Calculated properties

We ran HSE on Al4In2CdLa (P4/mmm) ([110] axis strained uniaxially by +3%) and found that its calculated band gap is 0.00 eV.
We ran MACE-MPA-0+D3(BJ) (machine-learned potential) on Al2In2STe3 (P3m1) ((0001) biaxial strain, ε = -1%) and found that its energy relative to the unstrained cell is 1.389 meV/atom and its mean in-plane stress, positive in tension is -0.731 GPa.